DFT results

- Cu substituting for Al at the coincidence interface of NiAl(110) with N-terminated wurtzite AlN(000-1), substituting for Al 3.0 Å from the interface plane, one solute atom per 0.93 nm², matched at 8:11 surface cells, rotated by 12.4°, AlN strained by 3.7% and -2.7%: r2SCAN (remark: not checked against measurements; an idealized interface, with no sites tried inside the AlN) segregation energy E_seg (zero: solute substituting in bulk NiAl, negative: bound) -0.32 eV
- Mo occupying a Ni site at the coincidence-site-lattice Σ9 (221)[11̄0] symmetric tilt boundary in CsCl-type NiAl, solute coverage of one atom per 0.74 nm²: PBEsol (remark: not checked against measurements) segregation energy at the most stable site, relative to a substitutional site in bulk NiAl (negative = favorable segregation) -0.47 eV